monolayer of NbOI2-type TaOClI (Cl and I on alternate bridges, with the metals paired across Cl), relaxed from a polar start by DFT-LDA (remark: the same calculation in r2SCAN+rVV10 missed its lab check; it has no polar well) -> polar displacement of the metals along the metal-oxygen chain axis 0.000 Å
the gas-phase protolysis Rh(EtCp)(CO)2 + HBr → RhBr(CO)2 + EtCpH, EtCpH: 1-ethylcyclopentadiene by transition-state theory with Eckart tunneling on PBE0-D3(BJ)//ωB97X-D3(BJ) (remark: the same calculation in ωB97M-V missed its lab check on rates) -> log10 of the rate constant in cm³ molecule⁻¹ s⁻¹ (100 °C, high-pressure limit) -23.2, log10 of the rate constant in cm³ molecule⁻¹ s⁻¹ (200 °C, high-pressure limit) -21.2, log10 of the rate constant in cm³ molecule⁻¹ s⁻¹ (300 °C, high-pressure limit) -19.9, log10 of the rate constant in cm³ molecule⁻¹ s⁻¹ (400 °C, high-pressure limit) -19.0